DFT results

LaNi2Ga [R-3m, no. 166] by HSEsol -> calculated bandgap energy 0.00 eV
La5Zn4Al [P4/mmm, no. 123] by v2-sregTM -> DOS near EF (about ±0.2 eV) 1.071 states/eV per atom
Na4SnSe4 [P-42_1c, no. 114], (101) surface plane, 10.8 Å film by HSE06 -> calculated bandgap energy 2.71 eV; vs measured: bulk Na4SnSe4 (tetragonal): band gap = 2.17 eV (single crystal)
Ti2FePtSb2 [I-42d, no. 122], (110) surface plane, 8.5 Å film by LDA -> IP 4.39 eV
ordered NbW0.5Mo0.5 [F-43m, no. 216], (110) surface plane, 9.0 Å film by SevenNet-0 (machine-learned potential) -> specific surface energy 2.53 J/m²
chalcopyrite cadmium silicon arsenide [I-42d, no. 122], Ir(Si), 1 in 8 by r²SCAN (remark: doubtful: the moment doesn't fit the electron count, so bands are partly filled on this k-mesh) -> net spin magnetization integrated over the cell 0.780 μB, highest spin moment of any atom 0.298 μB
CoNi3Al3 [Imm2, no. 44], (010) surface plane, 8.8 Å film by GGA-PBEsol -> total magnetic moment per atom 0.16 μB per atom
Mg3Nb6O11 [P-3m1, no. 164], Ge(Mg) (6-fold site), 1 in 6 by r2SCAN+rVV10 -> ΔE_sub 5.26 eV
blue gold (AuIn2), Ag(In), 12.5% Ag by HSE06 -> DOS near EF (about ±0.4 eV) 0.330 states/eV per atom
Ba3Y2O6 [I4/mmm], (101) surface, 4.3 Å film by r²SCAN -> electron affinity (EA) 1.11 eV
Bi8Se5STe6 [Pm] by HSE06+D3(BJ) -> calculated bandgap energy 0.54 eV
quadruple perovskite YFe4Cu3O12 [Im-3, no. 204], V(Cu)[0], 40-atom cell, from the pure elements by GGA-PBEsol (remark: doubtful) -> energy of formation 1.35 eV
GdRu2B2 [Fddd, no. 70], (010) surface plane, 8.9 Å film by GGA-PBEsol -> calculated bandgap energy 0.00 eV
Ba3Mg2Zn [P4/mmm, no. 123], (110) surface plane, 11.6 Å film by HSEsol (remark: doubtful) -> DOS near EF (about ±0.2 eV) 0.957 states/eV per atom
Ca6AgGa5 [Cmmm, no. 65] by GGA-PBEsol -> Debye temperature derived from elastic moduli 296.8 K
BaLaNSe [Pca2_1, no. 29] by SOGGA (remark: doubtful: it includes the strain energy of another functional's geometry) -> formation energy -1.56 eV atom⁻¹
SrZn4Si3 [P4/mmm, no. 123] by HSE06 -> DOS near EF (about ±0.4 eV) 0.171 states/eV per atom
InGaAl4Sb6 [Pm, no. 6] by r²SCAN -> calculated largest Eg near the Fermi energy 1.009 eV, calculated energy of the lowest unoccupied state relative to the highest occupied state 1.009 eV
Rb2MnHgCl6 [Fm-3m], (100) surface, 7.2 Å film by HISS (remark: not the ground state; doubtful: the run may have ended in a false, metastable or unconverged electronic or spin state) -> total magnetic moment per atom 0.30 μB per atom
ordered Ga0.2Al0.8N [I-4, no. 82] by rSCAN -> calculated min. direct gap 4.287 eV
Ba3SrNi2Bi2O12 [P-4m2, no. 115] by r²SCAN -> density 7.577 g cm⁻³, mean nearest-neighbour distance 2.137 Å, length of lattice vector a 5.752 Å, unit-cell edge length c 8.127 Å, average distance from Ba to its 12 nearest neighbors 2.888 Å, average distance from Sr to its 12 nearest neighbors 2.844 Å
UNI [P4/nmm], sheet, 1 layer by HSE06+D3(BJ) (remark: doubtful) -> calculated bandgap energy 1.09 eV
LiAg2SbSe4 [I-4, no. 82] by GW (G0W0@HSE06) (remark: doubtful) -> calculated largest Eg near the Fermi energy 1.280 eV
Zr6RhSb2 [P31m, no. 157], Pb(Sb), 1 in 6 by r2SCAN+SOC (remark: doubtful: it includes the strain energy of another functional's geometry) -> ΔE_sub 1.32 eV
silver sulphide [Cmcm, no. 63] by HSE06 (remark: doubtful: it relaxed to a cell whose proportions differ from the given one's by over 8%) -> calculated largest Eg near the Fermi energy 1.923 eV, calculated energy of the lowest unoccupied state relative to the highest occupied state 1.923 eV; vs measured: Ag2S (α, acanthite, P21/c): band gap = 0.9 eV (300 K, direct)
Sc3TaCo4 [P4/mmm, no. 123] by PBEsol+DMFT -> largest long-lived d-shell local moment in the paramagnetic state 0.438 μB, max. d-shell μ_inst 1.490 μB
RhSbSe4 [C2/m, no. 12] by HISS+SOC -> calculated min. direct gap 1.251 eV
In2GaAl3P6 [P3m1, no. 156] by LDA -> calculated largest Eg near the Fermi energy 0.924 eV, calculated energy of the lowest unoccupied state relative to the highest occupied state 0.924 eV
alpha-molybdenum diboride, (11-20) surface plane, 6.0 Å film by LDA (remark: doubtful: it includes the strain energy of another functional's geometry) -> specific surface energy 2.81 J/m²
Na2Cu2CrTe4 [C2/m, no. 12] by PBEsol+DMFT -> calculated bandgap energy 0.00 eV
BaMnF4 [Cmc21], (010) surface, 22.6 Å film by HSEsol (remark: not the ground state) -> calculated bandgap energy 4.20 eV
Mg2CdAg3Cu2 [C222, no. 21] by SevenNet-l3i5 (machine-learned potential) -> formation energy -0.09 eV atom⁻¹